Simulation summary

DFT (PBEsol) run on LaCu3Ge2 [P63/mmc], Ga substituting for Ge, 1 in 12 finished: electronic DOS in a window of about ±0.4 eV centered on the Fermi energy = 0.405 states/eV per atom
r2SCAN+D3(BJ) run on Hf4TaSe10 [P-1], substitutional niobium impurity at the hafnium site (Nb_Hf) (site 1 of 2), 1 in every 8 substituted finished: energy of substitution = 2.06 eV
DFT (r2SCAN) run on CoAsO4 [Imma], substitutional germanium impurity at the arsenic site (Ge_As), 1 in every 4 substituted finished: lattice constant a = 5.630 Å, b lattice parameter = 5.596 Å, lattice parameter c = 7.946 Å, average bond length at the dopant site (6 nearest neighbors) = 1.911 Å, volume change per atom = 0.186 %
DFT (r2SCAN) run on SrCaSi [F-43m], neutral calcium-on-strontium antisite defect (Ca_Sr), periodic cell with 24 atoms finished: average outward movement of the atoms coordinating the defect site = -0.051 Å, maximum host-atom displacement = 0.051 Å
DFT (PBEsol) run on ordered Ba0.5Ca0.5AgZn [P-3m1] finished: C33 = 47.89 GPa, C44 = 12.02 GPa, Poisson's ratio from the Hill-averaged bulk and shear moduli = 0.352, polycrystalline longitudinal sound velocity = 3.201 km/s, polycrystalline transverse sound velocity = 1.531 km/s, Debye temperature from elastic wave velocities = 176.9 K
HSE06+D3 run on ordered In1.5Ga0.5Te5 [Cm] finished: mean separation ⟨d⟩ between gallium and its 4 closest neighbors = 2.671 Å, mean separation ⟨d⟩ between indium and its 4 closest neighbors = 2.813 Å
hybrid DFT (HSE06) run on ditantalum silicide [Pnma] finished: electronic DOS in a window of about ±0.4 eV centered on the Fermi energy = 0.280 states/eV per atom
SCAN+rVV10 run on (010) In2B2PAs3 surface [Cm], 9.3 Å thick film (remark: doubtful: it includes the strain energy of another functional's geometry) finished: γ_surf = 0.38 J/m2
r2SCAN+rVV10 run on Sr3Ga3Ge2NbO14 [P321], substitutional cobalt impurity at the gallium site (Co_Ga), 1 in every 6 substituted finished: energy of substitution = 2.67 eV
WC run on Cd3SeTe2 [P-4m2], Sb substituting for Te (site 2 of 3), 1 in 8 finished: calculated max. energy gap near E_F = 0.272 eV, calculated occupied-unoccupied gap = 0.000 eV
hybrid DFT (HSE06) run on ordered CdS0.2Te0.8 [Cm] finished: calculated band-gap energy = 1.39 eV
BLYP run on Ge5SSe3Te [R3m], (11-20) surface, 7.9 Å film (remark: doubtful: it includes the strain energy of another functional's geometry) finished: γ_surf = 0.02 J/m2
DFT (PBEsol) run on CsYbCoS3 [Cmcm], neutral sulfur vacancy defect (Vac_S) (next to 2 Co), periodic cell with 36 atoms finished: maximum host-atom displacement = 0.447 Å
DFT (r2SCAN) run on diantimony triselenide [P21/m], substitutional bromine impurity at the selenium site (Br_Se) (site 3 of 3), 1 in every 24 substituted finished: calculated occupied-unoccupied gap = 0.000 eV
DFT (r2SCAN) run on delta′-dititanium nitride [I41/amd], substitutional bismuth impurity at the titanium site (Bi_Ti), 1 in every 20 substituted finished: energy of substitution = 5.35 eV
DFT (PBEsol) run on Au2Ag [I4/mmm], substitutional platinum impurity at the silver site (Pt_Ag), 1 in every 9 substituted (remark: doubtful) finished: energy of substitution = 0.01 eV